Relaxed structures from a DFT study of Al(N(CH3)2)3 adsorbed on Al/Cu-terminated η2-CuAl(001) (axes b < c < a)

They can include metastable forms and reference structures, such as a clean host or a free molecule. Learned potentials proposed many of the starting structures, and made any amorphous part.

A slab (Al73C6Cu66H18N3), relaxed in rev-vdW-DF2 with the first 96 atoms held:
166
Lattice="12.7364 0 0 -3.9308 11.6078 0 0 0 30" pbc="T T F"
Al 2.988 1.012 6
Al 9.356 1.012 6
Cu 0.957 2.48 6.026
Cu 7.325 2.48 6.026
Al 1.677 4.881 6
Al 8.045 4.881 6
Cu -0.354 6.35 6.026
Cu 6.015 6.35 6.026
Al 0.367 8.75 6
Al 6.735 8.75 6
Cu -1.664 10.219 6.026
Cu 4.704 10.219 6.026
Al 0.236 0.08 6.053
Al 6.604 0.08 6.053
Al -1.074 3.949 6.053
Al 5.294 3.949 6.053
Al -2.385 7.819 6.053
Al 3.984 7.819 6.053
Cu 3.058 3.192 7.314
Cu 9.426 3.192 7.314
Cu 1.748 7.061 7.314
Cu 8.116 7.061 7.314
Cu 0.438 10.931 7.314
Cu 6.806 10.931 7.314
Cu 5.284 1.789 7.399
Cu 11.652 1.789 7.399
Cu 3.973 5.659 7.399
Cu 10.341 5.659 7.399
Cu 2.663 9.528 7.399
Cu 9.031 9.528 7.399
Al 0.909 2.464 8.638
Al 7.277 2.464 8.638
Al -0.401 6.334 8.638
Al 5.967 6.334 8.638
Al -1.711 10.203 8.638
Al 4.657 10.203 8.638
Al 3.487 1.181 8.86
Al 9.855 1.181 8.86
Al 2.177 5.05 8.86
Al 8.545 5.05 8.86
Al 0.866 8.919 8.86
Al 7.235 8.919 8.86
Al 4.754 3.767 9.083
Al 11.123 3.767 9.083
Al 3.444 7.636 9.083
Al 9.812 7.636 9.083
Al 2.134 11.505 9.083
Al 8.502 11.505 9.083
Cu 1.69 0.572 10.321
Cu 8.059 0.572 10.321
Cu 0.38 4.442 10.321
Cu 6.748 4.442 10.321
Cu -0.93 8.311 10.321
Cu 5.438 8.311 10.321
Cu 2.605 3.039 10.406
Cu 8.974 3.039 10.406
Cu 1.295 6.908 10.406
Cu 7.663 6.908 10.406
Cu -0.015 10.777 10.406
Cu 6.353 10.777 10.406
Al 3.986 1.35 11.72
Al 10.354 1.35 11.72
Al 0.37 2.282 11.668
Al 6.738 2.282 11.668
Cu 4.707 3.75 11.694
Cu 11.075 3.75 11.694
Al 2.676 5.219 11.72
Al 9.044 5.219 11.72
Al -0.941 6.151 11.668
Al 5.427 6.151 11.668
Cu 3.397 7.62 11.694
Cu 9.765 7.62 11.694
Al 1.366 9.088 11.72
Al 7.734 9.088 11.72
Al -2.251 10.02 11.668
Al 4.117 10.02 11.668
Cu 2.086 11.489 11.694
Cu 8.455 11.489 11.694
Cu 1.75 0.593 12.982
Cu 8.119 0.593 12.982
Cu 0.44 4.462 12.982
Cu 6.808 4.462 12.982
Cu -0.87 8.331 12.982
Cu 5.498 8.331 12.982
Cu 2.666 3.059 13.067
Cu 9.034 3.059 13.067
Cu 1.355 6.928 13.067
Cu 7.723 6.928 13.067
Cu 0.045 10.798 13.067
Cu 6.413 10.798 13.067
Al 4.659 3.734 14.305
Al 11.028 3.734 14.305
Al 3.349 7.604 14.305
Al 9.717 7.604 14.305
Al 2.039 11.473 14.305
Al 8.407 11.473 14.305
Al -0.462 6.311 14.544
Al -1.778 10.176 14.547
Al 0.848 2.445 14.557
Al 7.257 2.447 14.602
Al 5.942 6.333 14.604
Al 4.595 10.181 14.56
Al 8.5 5.036 14.737
Al 9.803 1.134 14.757
Al 3.424 1.155 14.772
Al 2.111 5.032 14.772
Al 0.791 8.897 14.782
Al 7.166 8.926 14.756
Cu 10.486 5.709 16.04
Cu 5.438 1.835 16.085
Cu 11.788 1.841 16.079
Cu 4.124 5.715 16.087
Cu 2.803 9.574 16.071
Cu 9.173 9.566 16.08
Cu 1.199 0.402 16.169
Cu 7.557 0.43 16.226
Cu -0.126 4.272 16.187
Cu 6.258 4.275 16.165
Cu -1.422 8.141 16.184
Cu 4.953 8.118 16.226
Al 3.904 3.477 17.019
Al 10.276 3.497 17.133
Al 8.981 7.335 17.137
Al 2.65 7.369 17.146
Al 1.342 11.231 17.143
Al 7.703 11.232 17.13
Cu 8.366 4.99 17.214
Cu 3.295 1.107 17.28
Cu 9.664 1.131 17.255
Al 1.285 2.59 17.346
Cu 1.978 4.989 17.278
Al -0.012 6.467 17.33
Cu 7.054 8.84 17.252
Cu 0.685 8.856 17.3
Al -1.318 10.331 17.331
Al 5.059 10.338 17.323
Al 7.58 2.592 17.581
Al 6.286 6.417 17.579
H 5.072 2.787 19.426
H 4.408 4.753 19.427
Al 7.676 4.757 19.491
N 7.202 2.807 19.552
N 6.119 6.022 19.553
H 10.459 5.66 19.726
H 5.79 1.255 19.938
H 4.057 6.41 19.936
C 5.88 2.354 20.028
C 4.791 5.588 20.028
H 9.241 2.406 20.059
H 7.501 7.575 20.057
H 8.15 0.998 20.172
H 5.78 8.039 20.165
C 8.231 2.085 20.348
C 6.502 7.223 20.346
C 10.159 5.556 20.781
N 8.781 5.13 20.879
H 5.725 2.626 21.088
H 4.831 5.279 21.089
H 10.858 4.833 21.258
H 10.329 6.538 21.276
H 8.097 2.284 21.424
H 6.514 6.986 21.422
H 7.3 4.659 22.313
C 8.351 4.99 22.253
H 8.96 4.245 22.813
H 8.425 5.946 22.817

A slab (Al73C6Cu66H18N3), relaxed in rev-vdW-DF2 with the first 96 atoms held:
166
Lattice="12.7364 0 0 -3.9308 11.6078 0 0 0 30" pbc="T T F"
Al 2.988 1.012 6
Al 9.356 1.012 6
Cu 0.957 2.48 6.026
Cu 7.325 2.48 6.026
Al 1.677 4.881 6
Al 8.045 4.881 6
Cu -0.354 6.35 6.026
Cu 6.015 6.35 6.026
Al 0.367 8.75 6
Al 6.735 8.75 6
Cu -1.664 10.219 6.026
Cu 4.704 10.219 6.026
Al 0.236 0.08 6.053
Al 6.604 0.08 6.053
Al -1.074 3.949 6.053
Al 5.294 3.949 6.053
Al -2.385 7.819 6.053
Al 3.984 7.819 6.053
Cu 3.058 3.192 7.314
Cu 9.426 3.192 7.314
Cu 1.748 7.061 7.314
Cu 8.116 7.061 7.314
Cu 0.438 10.931 7.314
Cu 6.806 10.931 7.314
Cu 5.284 1.789 7.399
Cu 11.652 1.789 7.399
Cu 3.973 5.659 7.399
Cu 10.341 5.659 7.399
Cu 2.663 9.528 7.399
Cu 9.031 9.528 7.399
Al 0.909 2.464 8.638
Al 7.277 2.464 8.638
Al -0.401 6.334 8.638
Al 5.967 6.334 8.638
Al -1.711 10.203 8.638
Al 4.657 10.203 8.638
Al 3.487 1.181 8.86
Al 9.855 1.181 8.86
Al 2.177 5.05 8.86
Al 8.545 5.05 8.86
Al 0.866 8.919 8.86
Al 7.235 8.919 8.86
Al 4.754 3.767 9.083
Al 11.123 3.767 9.083
Al 3.444 7.636 9.083
Al 9.812 7.636 9.083
Al 2.134 11.505 9.083
Al 8.502 11.505 9.083
Cu 1.69 0.572 10.321
Cu 8.059 0.572 10.321
Cu 0.38 4.442 10.321
Cu 6.748 4.442 10.321
Cu -0.93 8.311 10.321
Cu 5.438 8.311 10.321
Cu 2.605 3.039 10.406
Cu 8.974 3.039 10.406
Cu 1.295 6.908 10.406
Cu 7.663 6.908 10.406
Cu -0.015 10.777 10.406
Cu 6.353 10.777 10.406
Al 3.986 1.35 11.72
Al 10.354 1.35 11.72
Al 0.37 2.282 11.668
Al 6.738 2.282 11.668
Cu 4.707 3.75 11.694
Cu 11.075 3.75 11.694
Al 2.676 5.219 11.72
Al 9.044 5.219 11.72
Al -0.941 6.151 11.668
Al 5.427 6.151 11.668
Cu 3.397 7.62 11.694
Cu 9.765 7.62 11.694
Al 1.366 9.088 11.72
Al 7.734 9.088 11.72
Al -2.251 10.02 11.668
Al 4.117 10.02 11.668
Cu 2.086 11.489 11.694
Cu 8.455 11.489 11.694
Cu 1.75 0.593 12.982
Cu 8.119 0.593 12.982
Cu 0.44 4.462 12.982
Cu 6.808 4.462 12.982
Cu -0.87 8.331 12.982
Cu 5.498 8.331 12.982
Cu 2.666 3.059 13.067
Cu 9.034 3.059 13.067
Cu 1.355 6.928 13.067
Cu 7.723 6.928 13.067
Cu 0.045 10.798 13.067
Cu 6.413 10.798 13.067
Al 4.659 3.734 14.305
Al 11.028 3.734 14.305
Al 3.349 7.604 14.305
Al 9.717 7.604 14.305
Al 2.039 11.473 14.305
Al 8.407 11.473 14.305
Al 0.86 2.444 14.545
Al -0.455 6.316 14.539
Al 5.902 6.309 14.543
Al -1.771 10.181 14.529
Al 7.257 2.393 14.638
Al 4.598 10.246 14.639
Al 3.448 1.159 14.742
Al 9.825 1.174 14.701
Al 0.822 8.912 14.742
Al 2.11 5.03 14.783
Al 8.472 5.051 14.752
Al 7.178 8.871 14.755
Cu 10.487 5.709 16.04
Cu 9.182 9.567 16.047
Cu 1.184 0.405 16.14
Cu 5.435 1.791 16.146
Cu 11.806 1.848 16.051
Cu 4.127 5.71 16.075
Cu -1.415 8.134 16.126
Cu 2.787 9.617 16.146
Cu 6.285 4.248 16.189
Cu -0.097 4.282 16.151
Cu 4.956 8.181 16.186
Cu 7.488 0.38 16.516
Al 3.941 3.49 17.087
Al 10.327 3.508 17.096
Al 2.638 7.359 17.094
Al 7.712 11.224 17.097
Cu 3.247 1.131 17.206
Cu 9.703 1.127 17.158
Al 9.078 7.382 17.162
Cu 0.655 8.812 17.209
Al 1.27 2.598 17.336
Cu 1.994 4.987 17.305
Cu 8.393 5.031 17.262
Al -0.03 6.447 17.331
Al 6.392 6.475 17.298
Cu 7.106 8.836 17.264
Al -1.324 10.329 17.265
Al 1.266 11.21 17.444
Al 7.714 2.679 17.538
Al 5.137 10.295 17.536
Al 7.359 0.333 19.037
N 7.55 2.244 19.549
H 3.663 8.675 19.547
N 4.729 10.528 19.544
N 1.626 11.337 19.483
H 4.521 1.594 19.582
H 5.591 3.103 19.577
H 1.896 9.22 19.603
H 10.279 0.297 19.778
H 9.672 2.098 19.757
C 4.612 0.66 20.142
C 4.404 9.213 20.149
H 3.608 0.203 20.159
C 6.512 3.103 20.171
H 8.985 3.656 20.238
H 6.881 4.143 20.186
H 5.318 8.594 20.16
H 0.34 9.808 20.181
C 1.42 10.034 20.156
C 8.815 2.566 20.257
H 6.715 10.24 20.252
C 5.931 11.017 20.268
H 4.916 0.87 21.183
H 6.285 2.794 21.204
H 4.035 9.314 21.184
H 1.793 10.056 21.196
H 8.773 2.231 21.309
H 5.686 11.254 21.319

A slab (Al73C6Cu66H18N3), relaxed in rev-vdW-DF2 with the first 96 atoms held:
166
Lattice="12.7364 0 0 -3.9308 11.6078 0 0 0 30" pbc="T T F"
Al 2.988 1.012 6
Al 9.356 1.012 6
Cu 0.957 2.48 6.026
Cu 7.325 2.48 6.026
Al 1.677 4.881 6
Al 8.045 4.881 6
Cu -0.354 6.35 6.026
Cu 6.015 6.35 6.026
Al 0.367 8.75 6
Al 6.735 8.75 6
Cu -1.664 10.219 6.026
Cu 4.704 10.219 6.026
Al 0.236 0.08 6.053
Al 6.604 0.08 6.053
Al -1.074 3.949 6.053
Al 5.294 3.949 6.053
Al -2.385 7.819 6.053
Al 3.984 7.819 6.053
Cu 3.058 3.192 7.314
Cu 9.426 3.192 7.314
Cu 1.748 7.061 7.314
Cu 8.116 7.061 7.314
Cu 0.438 10.931 7.314
Cu 6.806 10.931 7.314
Cu 5.284 1.789 7.399
Cu 11.652 1.789 7.399
Cu 3.973 5.659 7.399
Cu 10.341 5.659 7.399
Cu 2.663 9.528 7.399
Cu 9.031 9.528 7.399
Al 0.909 2.464 8.638
Al 7.277 2.464 8.638
Al -0.401 6.334 8.638
Al 5.967 6.334 8.638
Al -1.711 10.203 8.638
Al 4.657 10.203 8.638
Al 3.487 1.181 8.86
Al 9.855 1.181 8.86
Al 2.177 5.05 8.86
Al 8.545 5.05 8.86
Al 0.866 8.919 8.86
Al 7.235 8.919 8.86
Al 4.754 3.767 9.083
Al 11.123 3.767 9.083
Al 3.444 7.636 9.083
Al 9.812 7.636 9.083
Al 2.134 11.505 9.083
Al 8.502 11.505 9.083
Cu 1.69 0.572 10.321
Cu 8.059 0.572 10.321
Cu 0.38 4.442 10.321
Cu 6.748 4.442 10.321
Cu -0.93 8.311 10.321
Cu 5.438 8.311 10.321
Cu 2.605 3.039 10.406
Cu 8.974 3.039 10.406
Cu 1.295 6.908 10.406
Cu 7.663 6.908 10.406
Cu -0.015 10.777 10.406
Cu 6.353 10.777 10.406
Al 3.986 1.35 11.72
Al 10.354 1.35 11.72
Al 0.37 2.282 11.668
Al 6.738 2.282 11.668
Cu 4.707 3.75 11.694
Cu 11.075 3.75 11.694
Al 2.676 5.219 11.72
Al 9.044 5.219 11.72
Al -0.941 6.151 11.668
Al 5.427 6.151 11.668
Cu 3.397 7.62 11.694
Cu 9.765 7.62 11.694
Al 1.366 9.088 11.72
Al 7.734 9.088 11.72
Al -2.251 10.02 11.668
Al 4.117 10.02 11.668
Cu 2.086 11.489 11.694
Cu 8.455 11.489 11.694
Cu 1.75 0.593 12.982
Cu 8.119 0.593 12.982
Cu 0.44 4.462 12.982
Cu 6.808 4.462 12.982
Cu -0.87 8.331 12.982
Cu 5.498 8.331 12.982
Cu 2.666 3.059 13.067
Cu 9.034 3.059 13.067
Cu 1.355 6.928 13.067
Cu 7.723 6.928 13.067
Cu 0.045 10.798 13.067
Cu 6.413 10.798 13.067
Al 4.659 3.734 14.305
Al 11.028 3.734 14.305
Al 3.349 7.604 14.305
Al 9.717 7.604 14.305
Al 2.039 11.473 14.305
Al 8.407 11.473 14.305
Al 0.829 2.435 14.527
Al -0.468 6.306 14.549
Al 5.914 6.305 14.546
Al -1.771 10.183 14.548
Al 4.592 10.164 14.526
Al 7.255 2.473 14.591
Al 8.506 5.066 14.723
Al 9.817 1.139 14.771
Al 3.423 1.17 14.778
Al 2.108 5.024 14.782
Al 0.809 8.896 14.774
Al 7.164 8.899 14.781
Cu 7.593 0.437 16.122
Cu 5.45 1.84 16.09
Cu 11.79 1.882 16.08
Cu 4.127 5.711 16.068
Cu 10.514 5.665 16.102
Cu 2.827 9.579 16.084
Cu 9.181 9.575 16.078
Cu 1.212 0.41 16.171
Cu -0.093 4.276 16.182
Cu 6.277 4.256 16.183
Cu -1.4 8.145 16.163
Cu 4.974 8.147 16.175
Al 9.043 7.343 17.116
Al 1.345 11.229 17.099
Al 7.725 11.265 17.137
Al 4.005 3.512 17.166
Cu 8.402 4.942 17.186
Al 2.682 7.374 17.157
Cu 3.328 1.122 17.291
Cu 9.691 1.129 17.273
Al 1.362 2.612 17.261
Cu 2.026 5 17.298
Al 0.017 6.47 17.321
Al 6.413 6.456 17.295
Cu 0.703 8.858 17.29
Cu 7.078 8.864 17.298
Al -1.302 10.338 17.328
Al 5.085 10.365 17.297
Al 7.638 2.582 17.528
Al 10.459 3.532 17.518
H 7.093 0.259 19.467
H -0.516 1.997 19.536
N 7.485 2.354 19.519
N 10.652 3.442 19.512
Al 9.422 1.856 19.566
H 5.644 1.29 19.708
H 0.012 3.683 19.835
H 9.416 5.146 19.813
H 7.446 4.45 19.884
C 6.713 1.167 19.962
C -0.787 2.945 20.03
H 5.866 3.649 20.01
H -1.592 5.425 20.118
H 6.873 10.912 20.11
C 6.945 3.535 20.224
C 10.325 4.691 20.23
N 9.752 0.87 21.05
H 6.806 1.022 21.051
H -0.844 2.757 21.116
C 6.639 11.287 21.119
H 7.066 3.436 21.317
H 10.179 4.503 21.309
H 7.603 11.465 21.647
H 6.124 10.466 21.662
H 8.787 2.272 22.307
C 9.394 1.354 22.368
H 8.804 0.606 22.94
H 10.287 1.593 22.987

A slab (Al73C6Cu66H18N3), relaxed in rev-vdW-DF2 with the first 96 atoms held:
166
Lattice="12.7364 0 0 -3.9308 11.6078 0 0 0 30" pbc="T T F"
Al 2.988 1.012 6
Al 9.356 1.012 6
Cu 0.957 2.48 6.026
Cu 7.325 2.48 6.026
Al 1.677 4.881 6
Al 8.045 4.881 6
Cu -0.354 6.35 6.026
Cu 6.015 6.35 6.026
Al 0.367 8.75 6
Al 6.735 8.75 6
Cu -1.664 10.219 6.026
Cu 4.704 10.219 6.026
Al 0.236 0.08 6.053
Al 6.604 0.08 6.053
Al -1.074 3.949 6.053
Al 5.294 3.949 6.053
Al -2.385 7.819 6.053
Al 3.984 7.819 6.053
Cu 3.058 3.192 7.314
Cu 9.426 3.192 7.314
Cu 1.748 7.061 7.314
Cu 8.116 7.061 7.314
Cu 0.438 10.931 7.314
Cu 6.806 10.931 7.314
Cu 5.284 1.789 7.399
Cu 11.652 1.789 7.399
Cu 3.973 5.659 7.399
Cu 10.341 5.659 7.399
Cu 2.663 9.528 7.399
Cu 9.031 9.528 7.399
Al 0.909 2.464 8.638
Al 7.277 2.464 8.638
Al -0.401 6.334 8.638
Al 5.967 6.334 8.638
Al -1.711 10.203 8.638
Al 4.657 10.203 8.638
Al 3.487 1.181 8.86
Al 9.855 1.181 8.86
Al 2.177 5.05 8.86
Al 8.545 5.05 8.86
Al 0.866 8.919 8.86
Al 7.235 8.919 8.86
Al 4.754 3.767 9.083
Al 11.123 3.767 9.083
Al 3.444 7.636 9.083
Al 9.812 7.636 9.083
Al 2.134 11.505 9.083
Al 8.502 11.505 9.083
Cu 1.69 0.572 10.321
Cu 8.059 0.572 10.321
Cu 0.38 4.442 10.321
Cu 6.748 4.442 10.321
Cu -0.93 8.311 10.321
Cu 5.438 8.311 10.321
Cu 2.605 3.039 10.406
Cu 8.974 3.039 10.406
Cu 1.295 6.908 10.406
Cu 7.663 6.908 10.406
Cu -0.015 10.777 10.406
Cu 6.353 10.777 10.406
Al 3.986 1.35 11.72
Al 10.354 1.35 11.72
Al 0.37 2.282 11.668
Al 6.738 2.282 11.668
Cu 4.707 3.75 11.694
Cu 11.075 3.75 11.694
Al 2.676 5.219 11.72
Al 9.044 5.219 11.72
Al -0.941 6.151 11.668
Al 5.427 6.151 11.668
Cu 3.397 7.62 11.694
Cu 9.765 7.62 11.694
Al 1.366 9.088 11.72
Al 7.734 9.088 11.72
Al -2.251 10.02 11.668
Al 4.117 10.02 11.668
Cu 2.086 11.489 11.694
Cu 8.455 11.489 11.694
Cu 1.75 0.593 12.982
Cu 8.119 0.593 12.982
Cu 0.44 4.462 12.982
Cu 6.808 4.462 12.982
Cu -0.87 8.331 12.982
Cu 5.498 8.331 12.982
Cu 2.666 3.059 13.067
Cu 9.034 3.059 13.067
Cu 1.355 6.928 13.067
Cu 7.723 6.928 13.067
Cu 0.045 10.798 13.067
Cu 6.413 10.798 13.067
Al 4.659 3.734 14.305
Al 11.028 3.734 14.305
Al 3.349 7.604 14.305
Al 9.717 7.604 14.305
Al 2.039 11.473 14.305
Al 8.407 11.473 14.305
Al -0.454 6.313 14.543
Al 5.915 6.317 14.546
Al -1.769 10.185 14.537
Al 4.583 10.184 14.536
Al 0.857 2.437 14.557
Al 7.228 2.447 14.579
Al 8.499 5.061 14.722
Al 0.817 8.908 14.74
Al 9.786 1.119 14.821
Al 3.447 1.164 14.774
Al 2.106 5.027 14.779
Al 7.177 8.894 14.77
Cu 11.795 1.83 16.089
Cu 6.282 4.285 16.144
Cu 4.125 5.708 16.065
Cu 10.505 5.715 16.06
Cu -1.396 8.157 16.142
Cu 2.804 9.61 16.067
Cu 9.19 9.586 16.068
Cu 1.234 0.405 16.174
Cu 7.579 0.447 16.181
Cu 5.476 1.791 16.153
Cu -0.1 4.262 16.186
Cu 4.969 8.149 16.163
Al 3.972 3.49 17.085
Al 10.296 3.487 17.104
Al 2.663 7.367 17.094
Cu 8.391 5.054 17.198
Al 9.07 7.398 17.151
Cu 0.71 8.844 17.225
Al 7.748 11.249 17.159
Cu 3.364 1.104 17.281
Al 1.34 2.583 17.331
Cu 2.01 4.982 17.296
Al 0.007 6.467 17.314
Al 6.391 6.479 17.314
Cu 7.086 8.866 17.286
Al 5.108 10.345 17.273
Al -1.199 10.359 17.268
Cu 9.65 1.108 17.393
Al 7.648 2.708 17.489
Al 1.54 11.227 17.534
H 3.499 9.457 19.316
Al 7.914 0.617 19.382
H 5.28 2.652 19.369
N 2.256 11.208 19.419
N 7.402 2.528 19.472
H 6.101 4.168 19.814
H 1.802 9.146 19.766
H 9.463 2.872 19.945
C 6.114 3.071 19.948
H 8.434 4.34 19.946
C 2.645 9.849 19.892
H 4.599 0.935 19.966
H 6.544 10.796 19.973
C 8.47 3.266 20.204
C 5.105 0.041 20.343
H 0.413 10.853 20.42
N 8.857 0.19 20.878
H 5.954 2.853 21.019
H 2.94 9.887 20.953
C 6.151 11.034 20.972
H 8.326 3.155 21.291
H 5.496 0.236 21.356
H 6.001 10.071 21.508
H 6.939 11.589 21.523
H 7.431 1.127 22.133
C 8.346 0.516 22.194
H 9.085 1.089 22.792
H 4.167 11.216 22.787
